DFT results

Task: estimate the rev-vdW-DF2 with spin-orbit coupling result for a stack of 6 WSe₂ monolayers in AbA BcB AbA CaC AbA BcB order (anion positions in capital letters, lowest atomic plane first) (remark: not checked against measurements).
Answer: share of the CBM partial charge density in layer 5 from the bottom 20 % and share of the CBM partial charge density in layer 6 from the bottom 5 %

Q: What does rev-vdW-DF2 with spin-orbit coupling give for a 6-layer stack of MoS2 in AbA BcB AbA CaC BcB CaC stacking (sites lettered from the bottom, anions in capitals) (remark: not checked against measurements)?
A: The share of the CBM partial charge density in layer 5 from the bottom is 42 % and the share of the CBM partial charge density in layer 6 from the bottom is 14 %.